Simulation summary

At the PBEsol level, the band of the umbrella of CH3 bonded to Al and Rh (one mode per cell) at the reacting site before the step Cl* + AlMe2* → AlMe2Cl (earlier: AlMe2Cl monomer dissociates at its bond to Cl) on uncovered (111) face of rhodium (slab model with a cell area of 1.0 nm²) (remark: not checked against measurements) shows an infrared intensity per cell for polarization perpendicular to the surface of 0.7 km/mol. At the PBEsol level, a supported Sn_2 cluster on the θ-TaN(0001) surface with a complete NH layer in the next N positions (minimum-energy configuration found, non-reacted with the surface) (remark: the same calculation in r2SCAN+rVV10 missed its lab check; an idealized termination) shows a binding energy per atom relative to isolated adatoms (positive = bound) of -0.43 eV and an E<sub>detach</sub> (one atom to an isolated adatom) of -0.85 eV. According to optB88-vdW on rev-vdW-DF2 geometries, an ordered monolayer of the alkyne C12H5F17 (C-H* + R-C≡CH → C-CH=CHR*, R = 1H,1H,2H,2H-perfluorodecyl) on H-terminated diamond(111), with one H on each top C atom (surface density 3.65 molecules per nm², 2 in each cell) (remark: this kind of calculation missed its lab check; such changes were mostly too negative) has a coating-induced vacuum level shift without band bending of 1.38 eV. According to r2SCAN-D4//ωB97X-D3(BJ), the gas-phase dissociative ionization e⁻ + ZrCl3(NMe2) → ZrCl3 + NMe2⁺ (rearranged) + 2 e⁻ (remark: not checked against measurements) has a thermochemical threshold E<sub>th</sub>(0 K) of 9.68 eV. At the r2SCAN molecular dynamics level, one impact of a neutral 15 eV Ar atom on clean Ge(100)-p(2×2) with buckled dimers (incident along the surface normal, impact point 0.1 Å from the centre of the widest gap among the topmost atoms, path 1.88 Å from Ge at 1.6 Å below the top and 0.26 Å from Ge at 3.0 Å below the top, substrate at 0 K, depths relative to the highest host atom, positive downward) (remark: one trajectory, not a mean) shows a lattice kinetic energy of the slab at time 49.8 fs of 2.68 eV, a lattice kinetic energy of the slab at time 67.3 fs of 6.64 eV, a lattice kinetic energy of the slab at time 106.3 fs of 6.00 eV, a lattice kinetic energy of the slab at time 124.3 fs of 4.85 eV, a lattice kinetic energy of the slab at time 142.3 fs of 3.51 eV and a lattice kinetic energy of the slab at time 178.3 fs of 1.61 eV. According to r2SCAN, an O atom (bonded to 1 Ga and 3 Zn; to 1 Ga and 2 Zn without the defect; 3.06 Å from the defect) at an O vacancy holding two H (charge 0; as two H on metals; the missing O was bonded to 2 Ga and 1 Zn; nearest metals Ga at 1.7 Å, Ga at 2.9 Å, Ga at 3.1 Å, Zn at 3.6 Å and Ga at 3.7 Å) in amorphous Ga-Zn-O with Ga:Zn = 1:1 (remark: such values missed their lab check; a learned potential made the glass; includes a lasting rearrangement of the glass; the sign means little, as η is near 1) has a ¹⁷O quadrupole coupling C_Q (eQV_zz/h) of 2.27 MHz and an EFG tensor asymmetry of 0.92. At the TASK level, V_O with NH added near the interface of o-Hf<sub>0.5</sub>Zr<sub>0.5</sub>O<sub>2</sub>(100) on a-SiO<sub>2</sub> (in orthorhombic Hf<sub>0.5</sub>Zr<sub>0.5</sub>O<sub>2</sub>, 0.3 Å from interface 1) (remark: one site in one model; shallow levels aren't counted; the passivant doesn't stay bonded at the defect; includes a wider rearrangement of the stack; its depth differs with its charge) shows a stable charge state with the Fermi level at the VBM of orthorhombic Hf<sub>0.5</sub>Zr<sub>0.5</sub>O<sub>2</sub> of 5 e and a favored charge state at E<sub>F</sub> = E<sub>C</sub> of orthorhombic Hf<sub>0.5</sub>Zr<sub>0.5</sub>O<sub>2</sub> of -1 e. At the ωB97M-V/SMD//B3LYP-D4 level, the intermediate in the aqueous cleavage of the Si-N bond of Si(OSi(OH)3)(OH)2-NHSiH3 (a cluster model of nitride with silica on it) by HF with HCl (3 further explicit waters, etchant at 1 mol/L, its parts already together, associative path; at this point: adduct) shows a Si-N WBO (bond to leaving group) of 0.42, an IAO charge on the central Si atom of 1.91 e, an IAO charge on the leaving N of -0.94 e and a Si–F Wiberg index for the newly created bond of 0.49. At the DD-PBE0 on HSE06 geometries level, V<sub>Hf</sub>-W<sub>Hf</sub> in baddeleyite-type HfO<sub>2</sub> (charge -3, spin 1/2, about C1 symmetry, nucleus: O with 1 W at 1.85 Å and 1 Hf at 2.01 Å, 1.85 Å from the atom with the most spin) (remark: the sign means little, as η is near 1) shows a ¹⁷O C<sub>Q</sub> of 2.75 MHz. According to PBEsol ΔSCF on HSE06 geometries, an Al atom (bonded to 1 H at 1.77 Å and 4 N at 1.92 to 2.00 Å; bonded to the added H; 4.2 Å into the Al0.25Ga0.75N from the interface at the Ga face (0001) of GaN) at interstitial H (charge -1; 4.8 Å into the Al0.25Ga0.75N from the interface at the Ga face (0001) of GaN) in a stack of Al<sub>0.25</sub>Ga<sub>0.75</sub>N coherently grown on (0001)-oriented GaN (remark: atoms' shifts narrowly missed their lab check; one small model of the interface; the alloy is an ordered stand-in; the frozen core made Al's shifts 12% off in test molecules) has an Al 2p core-level shift relative to the same atom in the defect-free structure of -0.60 eV and an Al 2p ΔBE, initial-state part (with defect minus without, same atom) of -0.51 eV. At the dielectric-dependent range-separated hybrid r2SCAN level, Sn_Ge point defect in unsupported puckered 2D GeS (remark: the defect holds the carrier little better than the perfect sheet does; a charge is only barely stable; such values missed their lab check) shows a charge-state transition level (0/-) under the CBM of 0.25 eV and a charge-state transition level (-/2-) under the CBM of -0.05 eV. According to HSE06+D3(BJ), a V_S–F pair near the amorphous HfO<sub>2</sub>/1L WS<sub>2</sub> heterointerface (at a depth of 1.5 Å in single-layer WS<sub>2</sub> from interface 1) (remark: one site in one model) has a total spin magnetic moment (q = -1) of 0.00 μ_B, a minimum bond length at the F atom (F–W bond), charge state -1 of 2.131 Å and an IAO charge of the F atom, charge state -1 of -0.52 e. At the r2SCAN level, cleavage on the (10-10) plane of GaP (P63mc) (wurtzite structure, cut between atomic planes 2.22 Å apart, with Ga and P outermost on both sides) (remark: on a k-mesh that may miss the band edges) shows a computed band-gap energy at an unrelaxed cleavage opening of 1.05 Å of 0.91 eV, a computed band-gap energy at an unrelaxed cleavage opening of 1.4 Å of 0.78 eV, a computed band-gap energy at an unrelaxed cleavage opening of 1.9 Å of 0.65 eV, a computed band-gap energy at an unrelaxed cleavage opening of 2.6 Å of 0.56 eV and a computed band-gap energy at an unrelaxed cleavage opening of 3.6 Å of 0.53 eV. According to BEEF-vdW on rev-vdW-DF2 geometries, an ordered monolayer of the phosphonic acid C12H11O3P (R-PO(OH)2 → RPO3H* + ½ H2, R = biphenyl-4-yl) on bare Ag(111) (4.63 molecules per nm², 2 per cell) (remark: this kind of calculation missed its lab check; such changes were mostly too negative) has a work function shift relative to the uncoated surface of -0.69 eV. At the r2SCAN level, an In atom (neighbours O at 2.08, 2.13, 2.13, 2.22 and 2.39 Å; nearest metal Zn at 3.13 Å; 2.81 Å from the defect) at an O vacancy with one H 3.2 Å away (charge 0; as H on metal; the missing O was bonded to 3 In and 1 Ga; the metals nearest to the vacant site are In at 1.9 Å, Zn at 2.1 Å, In at 2.3 Å, Ga at 3.0 Å and Ga at 3.5 Å) in low-density amorphous InGaZnO<sub>4</sub> (5.53 g/cm³) (remark: a learned potential made the glass; this form is never the stable one in HSE06) shows a s-orbital spin population in the atom's PAW sphere of 0.010 electrons, a p-electron spin moment of the atom within its PAW sphere of 0.005 electrons and a d contribution to the atomic spin moment inside the PAW sphere of 0.001 electrons. At the LAK on r2SCAN geometries level, a Zn atom (bonded to 3 O; to 4 O without the defect; 1.59 Å from the defect) at an O vacancy (charge 0; the missing O was bonded to 2 Ga and 1 Zn; nearest metals Zn at 1.6 Å, Ga at 1.7 Å, Ga at 1.7 Å, Ga at 3.2 Å and Ga at 3.7 Å) in amorphous Ga-Zn-O with Ga:Zn = 5:1 (remark: such values missed their lab check; a learned potential made the glass) shows a zinc-67 quadrupolar coupling C_Q of 23.4 MHz. According to r2SCAN+rVV10, the band of the rock of CH3 bonded to N (mixed with the antisymmetric N-C stretch of CH3 bonded to N; the 4th highest in wavenumber of 4 such; one mode per cell) at the reacting site after the step N-H* + SiMe2(NMe2)2 → N-SiMe2(NMe2)* + HNMe2 on β-Si<sub>3</sub>N<sub>4</sub>(0001) with surface densities of 6.0 nm⁻² for NH<sub>2</sub> and 6.0 nm⁻² for NH (slab model with a cell area of 1.5 nm²) (remark: such values missed their lab check in r2SCAN+rVV10; the product may have lower forms) has a vibrational frequency in the harmonic approximation of 1078 cm-1 and a harmonic wavenumber ν̃ of the deuterated analogue (D instead of H) of 835 cm-1. According to r2SCAN, cleavage fracture on (111) planes in AlAs (F-43m) (interlayer spacing 2.46 Å at the cut, Al termination on one face and As on the other) (remark: may depend on the slab's thickness) has an energy per unit area to pull the two halves far apart without relaxation of 3.142 J m⁻². At the PBE0-D3(BJ) on r2SCAN+rVV10 geometries level, the reaction Y-O + NH3 → Y-NH2 + H-O of one molecule with one Y-O bond in Y<sub>2</sub>Si<sub>2</sub>O<sub>7</sub> (amorphous) (one bond, 2.26 Å, low-TS and low-product site, attacked Y: 8 O, leaving O: 1 Si, 2 Y, at 98° and 141° to the bond) (remark: a learned potential made the glass) shows a computed gamma-point energy gap of the simulation cell before exposure to the molecule of 6.71 eV and a computed E<sub>g</sub>(Γ) of the cell in the reactant complex of 6.74 eV. According to ωB97X-D3(BJ), the reactant complex of the gas-phase ligand exchange CuI + Al(CH3)2Cl → CuCl + Al(CH3)2I (singlet) has a molar entropy at 298 K and 1 bar referenced to the isolated reactants of -155.2 J/(mol K), a Cu···Al separation in the additional bonding contact between the reactants of 2.39 Å, a Mayer bond order (MBO) of the additional Cu–Al bond linking the reactants of 0.28, a Cu···C separation in the additional bonding contact between the reactants of 2.04 Å, a Mayer bond order (MBO) of the additional Cu–C bond linking the reactants of 0.58 and a net Hirshfeld charge on the first reactant moiety of 0.22 e. At the harmonic transition-state theory on optB88-vdW//rev-vdW-DF2 level, the reaction Co(Me-amd)2* → Co(CH3NC(CH2)NCH3)(Me-amd)* + H* on Si-terminated CoSi2(111) precovered with 2.0 Me-amd per nm² (1.49 nm² cell, Me-amd: N,N'-dimethylacetamidinate) (remark: the same calculation in rev-vdW-DF2 missed its lab check on clean surfaces' barriers; the layer rearranges into a higher form than its reference, and a lower one may exist; may be too fast, as any rise to the separated fragments isn't counted) shows a log10(k<sub>f</sub>/s⁻¹) at 200 °C of 6.9, a log10(k<sub>f</sub>/s⁻¹) at 300 °C of 8.0, a log10(k<sub>f</sub>/s⁻¹) at 400 °C of 8.7 and a decadic logarithm of the reactive sticking coefficient at 300 °C in the absence of blocking by the layer of 0.0. According to r2SCAN, interphase-boundary diffusion of C along coincidence-matched Ir(111)/N-terminated WC-prototype TaN(0001) (coincidence-site match of 16:13 surface cells, θ = 13.9°, TaN strain 2.7%, 2.7%) (remark: this method missed its lab check; an idealized interface) has an energy barrier for interstitial carbon migration parallel to [-101] of 1.12 eV and an energy barrier for interstitial carbon migration parallel to [1-21] of 1.12 eV. According to LAK on r2SCAN geometries, an In atom (bonded to 6 O; 3.06 Å from the defect) at interstitial H (charge +1; as a hydroxyl; nearest metals Zn at 2.5 Å, Zn at 2.5 Å, Zn at 2.5 Å, Zn at 2.6 Å and Zn at 2.8 Å) in amorphous multicomponent oxide with In, Ga and Zn cations in a mole ratio of 5:1:6 (remark: such values missed their lab check, which had only other elements; a learned potential made the glass; includes a lasting rearrangement of the glass; the sign means little, as η is near 1) has a C_Q (e²qQ/h) of ¹¹⁵In of 217 MHz. At the rev-vdW-DF2 level, an ordered monolayer of the sulfonic acid C18H38O3S (R-SO3H → RSO3* + ½ H2, R = octadecyl) on bare Pt(111) (5 molecules per nm², 1 per cell) (remark: not checked against measurements) shows a bare-surface work function Φ<sub>0</sub> of 5.99 eV.